Ni2Mo3O8 in P6_3mc, -1% equibiaxial strain in (0001) by GGA-PBEsol (remark: doubtful: this method may have relaxed the cell to another structure than the given one) -> net magnetic moment 0.30 μB/atom
YAuZn4 in F-43m by r²SCAN -> density 8.926 g/cm³, mean distance to the nearest neighbour 2.771 Å, lattice constant a 7.413 Å, mean distance from the Au site to its 16 nearest neighbours 3.107 Å
C7H5N in Pc by r²SCAN+D3(BJ) -> calculated smallest direct gap 3.788 eV
ScAl2SiNO in R-3m by MS2 -> density of states within about 0.4 eV of the Fermi level 0.472 states/eV per atom